Computed values

Crystal & Symmetry & System & Theory & Remark & Substitution energy [eV] \\
\hline
WMo2C3 & P-6m2 & V substituting for W, 1 in 4 & MACE-MPA-0 (machine-learned potential) & - & -0.34 \\
cristobalite-type BPO$_{4}$ & I-4 & cadmium dopant on a boron site (Cd$_{\mathrm{B}}$), 1 out of 5 & r2SCAN & - & 6.06 \\
In$_{4}$AlAsSb$_{4}$ & Cm & magnesium dopant on an indium site (Mg$_{\mathrm{In}}$) (site 1 of 4), 1 out of 12 & PET-OMAD-S (machine-learned potential) & - & 0.10 \\
TaInS2 & P3m1 & O substituting for S, 1 in 18 & PBE & doubtful: it includes the strain energy of another functional's geometry & -1.56 \\
rock-salt AgI & - & zinc dopant on a silver site (Zn$_{\mathrm{Ag}}$), 1 out of 16 & PET-OMat-S (machine-learned potential) & - & 0.20 \\
SnSSe & P3m1 & Te substituting for Se (site 2 of 3), 1 in 12 & LAK & doubtful: it includes the strain energy of another functional's geometry & 0.79 \\
Ta$_{3}$Nb$_{3}$C$_{2}$B$_{4}$ & P-3m1 & phosphorus dopant on a carbon site (P$_{\mathrm{C}}$), 1 out of 6 & SevenNet-l3i5 (machine-learned potential) & - & -0.13 \\
ordered Sn$_{0.3}$Si$_{0.7}$ & R3m & bismuth dopant on a tin site (Bi$_{\mathrm{Sn}}$) (site 2 of 3), 1 out of 12 & rSCAN & doubtful: it includes the strain energy of another functional's geometry & 1.20 \\
Ga$_{3}$BP$_{3}$Sb & Pmm2 & nitrogen dopant on a phosphorus site (N$_{\mathrm{P}}$) (site 3 of 3), 1 out of 12 & r2SCAN & - & 1.16 \\
LaZnSbS & P4/nmm & zirconium dopant on a lanthanum site (Zr$_{\mathrm{La}}$), 1 out of 8 & PET-MAD-S 1.6 (machine-learned potential) & - & 2.13 \\
ZnMn$_{2}$Se$_{4}$ & I4$_{1}$/amd & magnesium dopant on a zinc site (Mg$_{\mathrm{Zn}}$), 1 out of 4 & SCAN & doubtful: it includes the strain energy of another functional's geometry & -1.17 \\
K2RbCl3 & I4/mmm & Br substituting for Cl (next to 2 K and 4 Rb), 1 in 15 & PET-OMat-S+D3(BJ) (machine-learned potential) & - & 0.51 \\